DFT results

a V3W2Mo3(010) slab (Immm) (film thickness 10.9 Å) was studied in PET-OMAD-S (machine-learned potential), where its surface energy equals 3.04 J/m2.

Within optPBE-vdW, a Bi-for-Ge substitution in Hf2GeSb (P63/mmc) (1-in-8 replacement) is found to have a density of states within about 0.4 eV of the Fermi level of 0.471 states/eV per atom.

Within DFT-r2SCAN, a vanadium-for-Cd substitution in chalcopyrite cadmium germanium phosphide (25% V-doped) is found to have a net spin moment of the cell of 3 μB and a largest spin moment on one atom of 2.257 μB.

A (110) film of MoP (about 8 Å thick) was studied in HSE12, where its density of states within about 0.2 eV of the Fermi level equals 0.416 states/eV per atom.

Within DFT-HSE06, the (001) surface of CmAs (Fm-3m) (11.6 Å film) is found to have a density of states within about 0.2 eV of the Fermi level of 0.065 states/eV per atom, a spin polarisation near the Fermi level of 87.26 % and a largest spin moment on one atom of 6.813 μB.

Within PET-OMat-S (machine-learned potential), a neutral Pt antisite on the Al site in RuPtNi2Al4 (P4/mmm) (32-atom supercell, referenced to the pure elements) is found to have a formation energy of 0.90 eV.

Within MACE-MPA-0 (machine-learned potential), Mo3ScCo8 (P1) (closely spaced dopants) is found to have an interaction energy of the pair (negative for attraction) of 0.074 eV.

Within PBEsol+SOC, a B-for-C substitution (site 1 of 2) in shortite Na2Ca2C3O9 (1-in-6 replacement) is found to have a net spin moment of the cell of 0.999 μB, a largest spin moment on one atom of 0.350 μB and a largest orbital moment on one atom, in size of 0.002 μB.